Simulation summary

| Compound | System | Functional | Remark | Energy change on adsorption of the intact molecule (negative if bound) [eV] |
|---|---|---|---|---|
| amorphous Al2O3 with 7.2 OH per nm² | MoO2Cl2 adsorbed on a full inhibitor layer of pyrrole (bound by pyrrole + OH* → C4H4N* + H2O; 2.7 per nm²), 1.11 nm² cell | rev-vdW-DF2//r²SCAN+rVV10 | not checked against measurements; one patch of a glass that a learned potential made; the slab has a lower form | -0.97 |
| bare Ru(0001) slab | hexanethiol adsorbed, in-plane cell area 1.01 nm² | RPBE//r²SCAN+rVV10 | not checked against measurements | -0.32 |
| amorphous SiO2 surface with an OH density of 4.1 nm⁻² | bis(ethylbenzene)molybdenum adsorbed on a full inhibitor layer of trimethoxy(propyl)silane (bound by Si(nPr)(OMe)3 + H* → SiC5H13O2* + CH4O; 2.8 per nm²), less one molecule per cell,, in-plane cell area 1.45 nm² | optB88-vdW//r²SCAN+rVV10 | not checked against measurements; one patch of a glass that a learned potential made; the slab has a lower form | -1.21 |
| pristine TiN(100) | MoOF4 adsorbed, in-plane cell area 1.16 nm² | r²SCAN+rVV10 | not checked against measurements | -5.26 |
| amorphous Si3N4 with 4.3×10¹⁴ cm⁻² NH2 and 4.3×10¹⁴ cm⁻² NH | GeH4 adsorbed, in-plane cell area 1.16 nm² | rev-vdW-DF2//r²SCAN+rVV10 | not checked against measurements; one patch of a glass that a learned potential made; the slab has a lower form | -0.30 |
| bare W(110) slab | HfCl4 adsorbed on a full inhibitor layer of methanethiol (bound by MeSH → CH3S* + ½ H2; 8.1 per nm²), less one molecule per cell,, in-plane cell area 1.48 nm² | optB88-vdW//r²SCAN+rVV10 | not checked against measurements; the reference layer relaxed to a lower form | -0.53 |
| bare Cu(111) slab | HfCl4 adsorbed on a full inhibitor layer of methanesulfonic acid (bound by MeSO3H → CH3SO3* + ½ H2; 5.4 per nm²), less one molecule per cell,, in-plane cell area 1.48 nm² | optB88-vdW//r²SCAN+rVV10 | not checked against measurements; the inhibitors move aside, over an unknown barrier; the reference layer relaxed to a lower form | -2.13 |
| amorphous HfO2 surface with an OH density of 6.7 nm⁻² | (cyclopentadienyl)tris(dimethylamido)hafnium adsorbed on a full inhibitor layer of bis(dimethylamino)dimethylsilane (bound by SiMe2(NMe2)2 + H* → SiC4H12N* + C2H7N; 1.7 per nm²), less one molecule per cell,, in-plane cell area 1.19 nm² | optB88-vdW//r²SCAN+rVV10 | not checked against measurements; one patch of a glass that a learned potential made | -1.72 |